Calculated properties

1. hydroxylated monoclinic HfO2(001), with 7.6 bridging OH per nm², surface Hf atom (bonded to 6 O, and to O of the adsorbate; 1.1 Å below the adsorbate-free surface's top heavy atom) beside reacted acetic acid (split into C2H3O2 (on Hf) and H (on O)), coverage 0.95 per nm²: r2SCAN+rVV10 (remark: other products may be lower) shortest Hf–O bond length 2.05 Å, longest Hf-O bond distance 2.25 Å, hafnium–oxygen bond distance to the adsorbate 2.16 Å